Calculated properties

formula  space group  theory  result
LiBrF4  I-4  r²SCAN  hole mass (in the ab plane) 9.2 m_e; hole mass (along c) 3.0 m_e
Cs2CaV2O7  P21/c  r²SCAN  hole mass (along b) 5.3 m_e; hole mass (along a) 5.7 m_e
Rb4Mg3H10  I4/mmm  r²SCAN  hole mass (in the ab plane) 0.84 m_e
ZnPdF6  R-3  r²SCAN  hole mass (in the ab plane) 4.2 m_e; hole mass (along c) 2.8 m_e
MgZn(SO4)2  P21/c  r²SCAN  hole mass (at 8° from a) 2.8 m_e; hole mass (along b) 3.0 m_e; hole mass (at 8° from the normal to the ab plane) 9.4 m_e
Ca2CdSbP  Cmc21  r²SCAN+rVV10  hole mass (along a) 0.13 m_e; hole mass (along b) 0.41 m_e; hole mass (along c) 0.68 m_e
RbSmGeS4  P21/m  r²SCAN+rVV10  hole mass (along b) 0.35 m_e; hole mass (at 5° from a) 4.7 m_e; hole mass (at 5° from the normal to the ab plane) 10 m_e
Sr2RhRuO6  R-3  r²SCAN  hole mass (in the ab plane) 1.9 m_e; hole mass (along c) 2.1 m_e
CaCoF4  Cmmm  r²SCAN+U  hole mass (along a) 19 m_e; hole mass (along c) 37 m_e
K2SiSeS2  C2/m  r²SCAN+rVV10  hole mass (along b) 1.5 m_e; hole mass (at 19° from the normal to the ab plane) 1.7 m_e; hole mass (at 19° from a) 7.5 m_e
Zr(NH2)2F2  C2/m  r²SCAN+rVV10  hole mass (along b) 0.36 m_e; hole mass (at 26° from [101]) 3.4 m_e
Am4Zr3O12  P-1  r²SCAN  hole mass (at 8° from [01−1]) 11 m_e; hole mass (at 22° from the normal to the bc plane) 32 m_e
Cs2YbBr2F2  I4/mmm  r²SCAN+rVV10  hole mass (in the ab plane) 43 m_e
NaMnPdO4  Imma  r²SCAN+U  hole mass (along c) 2.1 m_e; hole mass (along b) 2.9 m_e; hole mass (along a) 3.1 m_e
C12H23N2P  Cmc21  r²SCAN+rVV10  hole mass (along c) 27 m_e; hole mass (along a) 32 m_e
KMgAlSb2  C2/m  r²SCAN+rVV10  hole mass (along b) 0.23 m_e; hole mass (at 4° from a) 5.8 m_e; hole mass (at 4° from the normal to the ab plane) 6.5 m_e